Calculated properties

Formula; Space group; System; experimental value; Theory; Remark; Result
gaseous InBr3(SMe2)⁺; -; doublet, in loosely held pieces, cation of: tribromo(dimethyl sulfide)indium; -; ωB97X-D3(BJ); DFT may falsely share the charge between the ion's pieces; E_ZPE 2.165 eV
amorphous In-Zn oxide (In:Zn = 5:1); -; "O atom (bonded to 4 In; 3.85 Å from the defect) at interstitial H (charge -1; as a hydroxyl; nearest metals In at 2.6 Å, In at 2.7 Å, In at 2.8 Å, In at 2.9 Å and In at 2.9 Å)"; -; DFT (r2SCAN); "such values missed their lab check; a learned potential made the glass; it may ionize in a larger cell; metals trap two of the electrons, and in HSE06 such forms are almost never as stable as charge +1; includes a lasting rearrangement of the glass"; "electric quadrupole coupling constant C_Q of the O-17 nucleus 2.62 MHz; electric field gradient asymmetry parameter 0.60"
gaseous Mo(CO)(CNMe)⁻; -; anion of: carbonyl(methyl isocyanide)molybdenum; -; ωB97M-V//ωB97X-D3(BJ); -; ground-state spin multiplicity (2S + 1) 2
amorphous Ga2O3; -; "O atom (of a hydroxyl; neighbours Ga at 2.00 Å (which has 6 O), Ga at 2.00 Å (5 O), Ga at 2.32 Å (5 O); H at 1.006 Å; 1.01 Å from the defect) at interstitial H (charge +1; as a hydroxyl; nearest metals Ga at 2.4 Å, Ga at 2.5 Å, Ga at 2.6 Å, Ga at 2.6 Å and Ga at 2.7 Å)"; -; r²SCAN with a full core hole; "such values missed their lab check; a learned potential made the glass"; "chemical shift of the O K absorption edge onset vs. the same atom with the defect absent 0.93 eV; O K-edge absorption centroid shift relative to the same atom without the defect 0.60 eV"
atomic C adlayer on Si-terminated Mo3Si(110); -; slab cell with a surface area of 1.35 nm²; -; optB88-vdW//rev-vdW-DF2; "not checked against measurements; the surface itself rearranges; lies above a mixture of thinner and denser layers in rev-vdW-DF2"; "average formation energy per adsorbate at a coverage of 5.9 nm⁻², relative to gas-phase CH4 and H2 2.29 eV; average formation energy per adsorbate at a coverage of 11.8 nm⁻², relative to gas-phase CH4 and H2 2.10 eV"
SiCl4 adsorbed on fluorinated MgO(111), with 13.1 bridging F per nm²; -; coverage 1.09 per nm², intact; -; RPBE-D3//r²SCAN+rVV10; not checked against measurements; adsorption energy, defined as E(adsorbate/surface) − E(surface) − E(free adsorbate) -0.39 eV
cluster of 3 W atoms on Pt(111); -; putative global minimum, unreacted with the surface; -; r²SCAN+rVV10; "this method missed its lab check; the program warned about an electronic state"; "−E_form per atom of the adsorbed cluster, relative to isolated adatoms (positive = stable) 0.31 eV; energy cost of splitting off one atom as an isolated adatom 1.19 eV; ΔE per atom relative to bulk metal 1.67 eV; cluster binding energy per atom with respect to atoms in vacuum (> 0 if bound) 6.68 eV"
acetone adsorbed on bare monoclinic WO3(001); -; coverage 0.92 per nm², intact; -; r²SCAN+rVV10; -; "shortest O(adsorbate)-W(surface) bond length 2.24 Å; largest C-C bond length change, adsorbed minus free molecule -0.025 Å; largest C-O bond length change upon adsorption 0.021 Å"
SnIrY; Pnma; crystal structure from r2SCAN, cell edges b, a, c in order of increasing length; -; r²SCAN + Boltzmann transport with a constant relaxation time; "this method missed its lab check on Hall coefficients for a constant mean free path; a component's sign depends on the scattering that is assumed; so anisotropic that a polycrystal's value can lie far from the mean"; "normal Hall coefficient at 295 K (low field along a, negative for n-type conduction) 7.62 ×10⁻¹⁰ m³/C; ordinary Hall coefficient for B ∥ b and ω_cτ ≪ 1 at 295 K (R_H < 0 for electrons) 2.81 ×10⁻¹⁰ m³/C; weak-field ordinary Hall constant at 295 K for a c-axis field (positive if hole-like) 2.60 ×10⁻¹⁰ m³/C; low-field ordinary Hall constant at 295 K, averaged over field directions (positive if hole-like) 4.34 ×10⁻¹⁰ m³/C"
wurtzite GaN containing 8.33 at.% scandium relative to total cations; -; uniform switching path through layered-hexagonal, (0001) film, ε_biax = +3%, one quasirandom Ga44Sc4N48 cell; -; DFT-PBEsol; not checked against measurements; "switching barrier E_b 348.8 meV per formula unit; total energy change on polarization reversal with the dopant configuration frozen 0.0 meV per formula unit"
gas-phase reaction CoF(CO)2⁻ → Co(CO)2 + F⁻; -; -; -; ωB97M-V//ωB97X-D3(BJ); "not checked against measurements; the double hybrid and the other functionals disagree; unsure, as CCSD(T) disagrees; spin-contaminated"; energy of dissociation at 0 K 2.76 eV
Al(CH3CH(CH2)CH3)2Cp adsorbed on Al/Ni-terminated NiAl(110); -; -; -; r²SCAN+rVV10//rev-vdW-DF2; "the same calculation in rev-vdW-DF2 missed its lab check on binding energies; some starts fell apart, so it may be short-lived"; "G_ads (harmonic), 10 Pa, 200 °C 0.15 eV; G_ads (harmonic), 10 Pa, 300 °C 0.46 eV; G_ads (harmonic), 10 Pa, 400 °C 0.76 eV"
atomic N adsorbate on the Mo(110) slab; -; N at its most stable site, 1.8 atoms/nm²; -; rev-vdW-DF2; -; "vertical position of N above the clean surface's outermost atoms 1.15 Å; nearest N–Mo separation 1.96 Å; q_Bader(N) -1.18 e"
C49 TiSi2; Cmcm; -; -; DFT (r2SCAN); not checked against measurements; "G/A (ballistic) across (001) 0.375 ×10¹⁵ S/m²; G/A (ballistic) across (100) 0.363 ×10¹⁵ S/m²; G/A (ballistic) across (010) 0.218 ×10¹⁵ S/m²; G/A (ballistic) across (110) 0.356 ×10¹⁵ S/m²; G/A (ballistic) across (101) 0.379 ×10¹⁵ S/m²; G/A (ballistic) across (011) 0.368 ×10¹⁵ S/m²"
amorphous In-Zn mixed oxide with a molar In-to-Zn ratio of 1:3; -; "In atom (neighbours O at 2.07, 2.10, 2.13, 2.19 and 2.27 Å; nearest metal Zn at 2.98 Å; 4.03 Å from the defect) at an O vacancy (charge +1; the missing O was bonded to 2 In and 2 Zn; nearest metals Zn at 1.8 Å, In at 2.1 Å, Zn at 2.2 Å, In at 2.9 Å and Zn at 3.0 Å)"; -; DFT (r2SCAN); "a learned potential made the glass; it may ionize in a larger cell; this form is never the stable one in HSE06"; "spin-up minus spin-down s-electron count in the atomic PAW sphere 0.002 electrons; atomic p spin population (PAW sphere) 0.001 electrons; spin-up minus spin-down d occupation in the atom's PAW sphere 0.000 electrons"
amorphous SiO2 with 4.1 OH per nm²; -; reaction O-H* + MoO2Br2 → O-MoOBr2(OH)*, 1.45 nm² cell; -; r²SCAN+rVV10; "this method missed its lab check on barriers; one patch of a glass that a learned potential made; the slab has a lower form"; "barrier height measured from the adsorbed state 0.59 eV; energy of the transition state with respect to the separated reactants -0.30 eV"
Ga- and Nb-codoped o-Hf0.5Zr0.5O2 (Pca2₁), Ga at 12.5% and Nb at 12.5% of the cation sublattice; -; σ = 0, Hf12Zr12Ga4Nb4O64 SQS (one configuration), monodomain, direction 1 = longest axis, direction 3 = +P defined from the fluorite structure; -; r²SCAN+rVV10; not checked against measurements; "stress-form piezoelectric constant (e31) -3.65 C/m²; stress-form piezoelectric constant (e32) -2.52 C/m²; stress-form piezoelectric constant (e15) -0.54 C/m²; stress-form piezoelectric constant (e24) 0.90 C/m²"
gaseous Ni(dmamp)2; -; name: bis(1-dimethylamino-2-methyl-2-propoxo)nickel; -; ωB97M-V//ωB97X-D3(BJ); -; "weight of Ni-centered 3d orbitals in the relaxed anion's excess-electron orbital 91 %; weight of O-centered 2p orbitals in the relaxed anion's excess-electron orbital 7 %; r_rms (added-electron orbital, anion at its optimized geometry) 1.0 Å"
CdSr; Pm-3m; -; a = 4.011 Å (CsCl type); DFT-PBEsol; -; lattice parameter along the a axis 3.978 Å
R-type WS2/MoS2 heterobilayer (WS2 on top) with AbA BcB stacking; -; stacking order: bottom → top, anions: uppercase, in-plane lattices: strained to match; -; HSE06 on r²SCAN+rVV10 geometries; not checked against measurements; calculated E_g 1.59 eV
amorphous InGaZnO4 of low density (4.75 g/cm³); -; "O atom (bonded to 1 In and 2 Ga; 3.09 Å from the defect) at an O vacancy holding one H (charge -1; as H on metal; the missing O was bonded to 1 Ga and 3 Zn; nearest metals Ga at 1.7 Å, Zn at 1.8 Å, Zn at 2.1 Å, Ga at 3.7 Å and In at 3.7 Å)"; -; HSE06 on r²SCAN geometries; "such values missed their lab check; a learned potential made the glass; it may ionize in a larger cell; metals trap two of the electrons, and in HSE06 such forms are almost never as stable as charge +1"; electric quadrupole coupling constant C_Q of the O-17 nucleus 4.75 MHz
monoclinic (P21/c) Hf0.5Zr0.5O2 with Ti on 6.25% of the cation sites; -; clamped to the polar phase's (111) plane at -1% biaxial strain, in its own lowest orientation, one quasi-random Hf15Zr15Ti2O64 cell; -; DFT (LDA); "not checked against measurements; the monoclinic phase is strongly distorted"; "short lattice constant of the pseudocubic cell 4.996 Å; intermediate pseudocubic lattice parameter 5.108 Å; longest pseudocubic lattice parameter 5.307 Å"
cleavage of fluorine from surface-bound SiFCH3, with SiCH3 and F both staying adsorbed, on tetragonal WSi2(112) terminated by silicon; -; -; -; r²SCAN+rVV10//rev-vdW-DF2; "the same calculation in rev-vdW-DF2 missed its lab check; the surface itself rearranges"; activation energy from the adsorbed reactant 0.80 eV
wurtzite ZnO; P6_3mc; As_{i} center; -; r²SCAN with HSE06 band edges; a lower state may be missing; "zero-phonon transition energy for hole capture by the q = +1 defect 1.77 eV; Franck–Condon shift for hole capture at charge +1 0.74 eV; average vibrational quantum for hole capture by a center of charge +1 50 meV; lower bound on the HR factor for hole capture at charge +1 14.7; classical NMP hole-capture barrier (initial charge state +1) 0.36 eV; full width at half maximum of the emission band at 300 K for hole capture at charge +1 0.52 eV"
gas-phase reaction Pb(NMe2)2 → PbH(NMe2) + MeN=CH2; -; -; -; PBE0-D3(BJ); not checked against measurements; "reaction enthalpy at 298 K 114.1 kJ/mol; reaction entropy at 298 K and 1 bar 166 J/(mol K)"
a free-standing (001) film of 6 cation layers cut from monoclinic (P21/c) ZrO2; -; with 1 × (O replaced by NH) on each face per 27 Å² cell; -; r²SCAN+rVV10; not checked against measurements; "avg. M–NH bond length (surface NH, bound to 2 cations) 2.13 Å; mean Bader charge of surface μ_2-NH -1.17 e; mean bond length of surface oxygen with 2 cation neighbours 2.03 Å; average Bader charge of surface O_2c -1.29 e; mean bond length of surface oxygen with 3 cation neighbours 2.07 Å; average Bader charge of surface O_3c -1.30 e"
4H-SiC; P6_3mc; (v_{Si} + As_{Si}) complex, 4H polytype, charge -2, spin 1/2, on the quasi-cubic site of Si and the quasi-cubic site of Si, about C1 symmetry, nucleus: C with 4 Si at 1.87 to 1.91 Å, 2.92 Å from the atom with the most spin; -; hybrid DFT (HSE06); -; "smallest-magnitude principal value of the ¹³C hyperfine tensor 13.9 MHz; intermediate-magnitude principal value of the ¹³C hyperfine tensor 14.1 MHz; largest-magnitude principal value of the ¹³C hyperfine tensor 24.4 MHz; core spin-polarisation contribution to the ¹³C Fermi contact term -3.25 MHz"
half-Heusler PdMgSb; -; monocrystalline with (110) top facet, current flow in the plane of that facet and normal to [1-10], zero surface specularity; -; r²SCAN + a Boltzmann size-effect model; "not checked against measurements; its bulk resistivity comes from a calculation that missed its lab check"; "line resistivity at 295 K (5 nm CD, aspect ratio 1) 30.1 μΩ·cm; line resistivity at 295 K (10 nm CD, aspect ratio 1) 20.6 μΩ·cm; line resistivity at 295 K (20 nm CD, aspect ratio 1) 15.4 μΩ·cm"
LaAlO3 in its perovskite form; -; film orientation: (001), biaxial strain: -1%, space group: I4/mcm, axes: pseudocubic with a ≤ b, single domain, fixed strain, 0 K; -; r²SCAN+rVV10 with PBEsol's Born charges and ε∞; not checked against measurements; "average static permittivity ⟨ε_s⟩ 25.0; through-thickness static relative permittivity 27.2; a-axis static dielectric constant 23.9; ε_b(0) 23.9; static dielectric constant along c 27.2"
gaseous PCl2; -; name: phosphorus dichloride; -; binary-encounter-Bethe (BEB) theory on Hartree-Fock orbitals with an ωB97M-V threshold; not checked against measurements; "electron-impact ionisation rate coefficient for Maxwellian electrons at kT = 2 eV 2.7e-16 m³/s; electron-impact ionisation rate coefficient for Maxwellian electrons at kT = 3 eV 2.1e-15 m³/s; electron-impact ionisation rate coefficient for Maxwellian electrons at kT = 5 eV 1.3e-14 m³/s; electron-impact ionisation rate coefficient for Maxwellian electrons at kT = 10 eV 6.8e-14 m³/s"
MoH2(a) + H(a) → MoH(a) + H2(a) reaction on the Si-terminated (10-11) slab of hexagonal MoSi2; -; -; -; harmonic transition-state theory on optB88-vdW//rev-vdW-DF2; "the same calculation in rev-vdW-DF2 missed its lab check on barriers; the saddle is only one stage's, and another may be higher; DFT didn't follow the whole path"; lg(k_rev/s⁻¹) at 300 °C, site-normalised, unit coverages 9.2
TiO2 (anatase, 8 f.u.) with Ti partially replaced by 1 La and 1 V; -; most stable configuration found, fully relaxed cell; -; DFT-PBEsol; "the same calculation in r2SCAN+rVV10 missed its lab check; the rutile cell is partly reconstructed; these methods wrongly put other TiO2 phases below rutile"; relative energy (rutile = 0) -68.8 meV per formula unit